Computed values

Formula, Space group, Case, Theory, Remark, Mean electron mass [m_e]
Mg2LuSbO6, No. 146, cell parameters taken from Mg2ScSbO6, DFT-HSE06, -, 0.42
YAgSSe, No. 4, pressure: 6 GPa, DFT-r2SCAN, -, 0.54
HfSSe, No. 12, pressure: 3 GPa, vdW-DF2, -, 0.49
IrAuS4, No. 10, "biaxial ε_∥ = +0.75%, (001) plane", DFT-HSE06, -, 0.49
Al2TaNbO8, No. 2, -, DFT-PBEsol, -, 1.60
PS3F, No. 7, -, HSE06+D3, -, 1.66
tetragonal calcium titanate, -, +0.75% axial strain in the [110] direction, DFT-PBEsol, doubtful, 0.75
Mg2Al2Se5, P-3m1, at 2 GPa, GLLB-SC, doubtful: the result may have an error that comes from the set-up or the analysis, 0.39
Sr2BiSbO4BrCl, No. 6, -, MGGAC, -, 1.04
COTe, R3m, "+2% uniaxial strain along [11-20], other dimensions held", HSE06+D3, doubtful, 1.17
HgGeS, No. 31, -, DFT-r2SCAN, -, 0.21
Ga4Al3As7, No. 146, pressure: 2 GPa, DFT-PBEsol, doubtful, 0.08
PbCd4S5, No. 44, -, PBEsol+D3(BJ), -, 0.82
C18H10Br2O2S2, P21/c, -, HSE06+D3(BJ), -, 1.47
SrMg3PbN4, No. 2, "P1-type order, 27% pairs of dissimilar atoms", DFT-r2SCAN, -, 0.17
zirconium molybdate, No. 12, +1.6% axial strain in the [001] direction, DFT (LDA), -, 0.97